{"formula": "Sn₃SiGe₃C₃", "sg": "Cm", "xc": "MACE-MPA-0 (machine-learned potential)", "remark": "doubtful: the cell and its end members may not have kept one structure", "energy of mixing from Sn3Si4C3 and Sn3Ge4C3 in the Cm structure [meV/atom]": 60.86}